Calculated properties

Crystal, System, Theory, Remark, Log10 of the uptake rate on W(110) over that on Si3N4 (250 °C), Log10 of the uptake rate on W(110) over that on Si3N4 (400 °C), Log10 of the uptake rate on W(110) over that on Si3N4 (550 °C)
pristine W(110) compared with an amorphous Si3N4 surface carrying 4.3 NH2 and 4.3 NH groups per nm², "initial uptake of MoCl5 after the inhibitor isopropanol (100 Pa; a full layer wherever it stays), gas-phase precursor at a pressure of 10 Pa", transition-state theory on r2SCAN+rVV10 (no better than guessing on published processes), "this method missed its lab check on sticking probabilities; first steps on ideal surfaces, not a film's selectivity; one patch of a glass that a learned potential made; the slab has a lower form; this approach missed its lab check on selectivity; uptake on Si3N4 is rough; uptake on W(110) is rough", 0.0, 0.1, 0.5